Crystal	Theory	Remark	Result
ZnO with 10^18 lithium dopant atoms per cubic centimetre, synthesized at 1300 °C with the anion share set to 1	our DFT code (r²SCAN)	-	electronic chemical potential μe at T = 300 K 0.172 eV; acceptor transition level relative to the VBM 0.234 eV; log10 concentration at the solubility limit (at./cm³) 21.21; supersaturation in energy terms -1.66 eV
cubic GaN doped with magnesium to a concentration of 10^16 cm⁻³ and annealed at 1000 °C after growth at 1100 °C, anion share 1 and a hydrogen pressure of 10^0 bar	our DFT code (r²SCAN)	hydrogen from H2 or its compound with the anion, whichever gives it the lower chemical potential	electronic chemical potential μe at T = 300 K 0.239 eV; acceptor transition level relative to the VBM 0.127 eV
crystal of GeO₂ with gallium doping of 10^15 per cm³, thermally annealed at 430 °C following 1000 °C growth at anion share 1 under hydrogen at 10^−0.3 bar	VASP (PBEsol)	hydrogen from H2 or its compound with the anion, whichever gives it the lower chemical potential	electronic chemical potential μe at T = 300 K 0.275 eV; acceptor transition level relative to the VBM 0.112 eV; log10 concentration at the solubility limit (at./cm³) 20.66; supersaturation in energy terms -2.09 eV
AlN, doped with 10^17.85 cm⁻³ Mg, grown at 1400 °C with anion share 1 and 10^−1 bar of hydrogen, annealed at 800 °C	our DFT code (r²SCAN)	hydrogen from H2 or its compound with the anion, whichever gives it the lower chemical potential	electronic chemical potential μe at T = 300 K 0.214 eV; supersaturation in energy terms -0.958 eV